DFT results

An O atom (bonded to 3 In; 1.56 Å from the defect) at interstitial H (charge +1; as a hydroxyl; nearest metals Zn at 2.4 Å, In at 2.6 Å, Ga at 2.6 Å, In at 2.8 Å and In at 2.9 Å) in amorphous phase of InGaZnO₄ (270 K/ps quench) was studied in LAK on r2SCAN geometries (remark: such values missed their lab check; a learned potential made the glass), where its oxygen-17 quadrupolar coupling C_Q equals 4.24 MHz.